Calculated properties

| compound | symmetry | case | functional | remark | result |
|---|---|---|---|---|---|
| Pt5SnP | P4/mmm | r2SCAN structure | LAK | the lattice has imaginary phonons at 295 K in one or more functionals | Sharvin conductance per unit area through the (001) plane 0.523 ×10¹⁵ S/m²; Sharvin conductance per unit area through the (100) plane 0.375 ×10¹⁵ S/m²; Sharvin conductance per unit area through the (110) plane 0.415 ×10¹⁵ S/m²; Sharvin conductance per unit area through the (101) plane 0.442 ×10¹⁵ S/m²; Sharvin conductance per unit area through the (111) plane 0.438 ×10¹⁵ S/m² |
| ferroelectric orthorhombic zirconia | - | Ga-for-Zr substitution | hybrid DFT (HSE06) | the host's gap may be too narrow; not checked against measurements | E(+1/-1) - E_VBM 1.27 eV; E_CBM - E(+1/-1) 4.26 eV |
| bare Ru(0001) slab | - | bis(cyclopentadienyl)ruthenium adsorbed on a full inhibitor layer of butylphosphonic acid (bound by BuPO3H2 → PC4H10O3* + ½ H2; 5.7 per nm²), less one molecule per cell,, cell footprint 1.57 nm² | r2SCAN+rVV10 | not checked against measurements; the reference layer relaxed to a lower form | adsorption energy for molecular (undissociated) adsorption, negative if favorable -0.53 eV |
| α-quartz silica | P3221 | N-for-O substitution adjacent to a N-for-O substitution, charge -1, spin 1/2, about C1 symmetry, nucleus: O with 2 Si at 1.60 to 1.64 Å, 5.05 Å from the atom with the most spin | r2SCAN on HSE06 geometries | HSE06, which gave the structure, may spread the hole too far; in a test radical the isotropic part was over 25% off the all-electron value | ¹⁷O isotropic hyperfine coupling constant -5.89 MHz; axial component of the ¹⁷O hyperfine tensor, (A∥ − A_iso)/2 -1.18 MHz |
| a-Al3O3N | - | one H2 molecule | PBE0-D3(BJ) on r2SCAN+rVV10 geometries | not checked against measurements; a learned potential made the glass; for the intact gas, which may also react with the glass | dissolution energy at the most favourable site (referenced to the free gas, negative for binding, 5-cell median) 0.26 eV |
| Si-terminated TiSi(210) slab with SiHCl3 adsorbed (bulk axes b < c < a) | - | - | optB88-vdW//rev-vdW-DF2 | the same calculation in rev-vdW-DF2 missed its lab check on binding energies; some starts fell apart, so it may be short-lived | ΔG_ads (harmonic approximation, 200 °C, 10 Pa) -0.15 eV; ΔG_ads (harmonic approximation, 300 °C, 10 Pa) 0.11 eV; ΔG_ads (harmonic approximation, 400 °C, 10 Pa) 0.36 eV |
| low-density a-InGaZnO4 model with ρ = 5.24 g·cm⁻³ | - | O atom (bonded to 1 Ga and 2 Zn at 1.84 to 1.93 Å), pristine, quenched model 2 | LAK on r2SCAN geometries | such values missed their lab check; a learned potential made the glass | ¹⁷O quadrupole coupling C_Q (eQV_zz/h) 3.83 MHz |
| an isolated pair of neutral Ga and Tc atoms | - | lowest electronic state found, classical scattering by the repulsive part of the potential, Ga striking Tc at rest, by laboratory energy | scalar-relativistic r2SCAN | not checked against measurements | nuclear stopping cross section at 171 eV 352 eV Å²; nuclear stopping cross section at 514 eV 658 eV Å²; nuclear stopping cross section at 1712 eV 1200 eV Å²; nuclear stopping cross section at 5136 eV 1960 eV Å² |
| reactant complex of the gas-phase reaction HfCpCl3 + SiF(OH)(OSiH3)2 → Hf(OSiF(OSiH3)2)CpCl2 + HCl | - | singlet; second reactant: a molecular model of a silanol beside a fluoride; surface modeled: silica | ωB97X-D3(BJ) | - | hafnium–chlorine distance for the bond that the reaction cleaves 2.43 angstrom; MBO(Hf–Cl) for the bond broken during the reaction 0.91; hydrogen–oxygen distance for the bond that the reaction cleaves 0.97 angstrom; MBO(H–O) for the bond broken during the reaction 0.86; r_Hf–O (bond formed during the reaction) 2.31 angstrom; Hf-O Mayer bond order (bond formed by the reaction) 0.35 |
| a-HfO2 slab with 6.7 surface OH per nm² | - | reaction O-H* + HfCl4 → O-HfCl3* + HCl at a full inhibitor layer of butylamine (bound by BuNH2 + OH* → C4H10N* + H2O; 4.2 per nm²), less one molecule per cell,, 10 Pa gas pressure, 1.19 nm² cell | transition-state theory on optB88-vdW//r2SCAN+rVV10 | not checked against measurements; an unconfirmed saddle; one patch of a glass that a learned potential made; with estimated vibrations | Arrhenius activation energy referenced to the adsorbed state at 250 °C 1.00 eV; log10 of the surface reaction rate constant relative to the adsorbed state, k in s⁻¹, T = 250 °C 3.5; log10 of the rate constant of the reverse reaction in s⁻¹ at 250 °C 11.8; base-10 logarithm of the reactive sticking coefficient, 250 °C 0.0 |
| amorphous mixed oxide of indium, gallium and zinc in the atomic proportions 1:3:2 | - | O atom (bonded to 2 Ga and 1 Zn; 3.66 Å from the defect) at an O vacancy (charge +2; the missing O was bonded to 1 Ga and 2 Zn; nearest metals Zn at 2.4 Å, Zn at 2.6 Å, Ga at 2.8 Å, Ga at 3.4 Å and Ga at 3.4 Å) | DFT (r2SCAN) | such values missed their lab check; a learned potential made the glass | ¹⁷O quadrupole coupling C_Q (eQV_zz/h) 5.94 MHz; electric field gradient asymmetry parameter 0.58 |
| Mo(110) (clean surface) | - | Si atom (in F3Si; bonded to 3 F, and to Mo of the surface) of reacted SiF4 (split into F3Si (on Mo) and F (on Mo)), θ = 0.89 nm⁻² | r2SCAN+rVV10 | other products may be lower | shortest Si-F bond distance 1.59 angstrom; maximum Si–F bond length 1.66 angstrom; adsorbate–substrate bond distance d(Si–Mo) 2.48 angstrom; height h above the top non-H atom of the adsorbate-free slab 2.2 angstrom |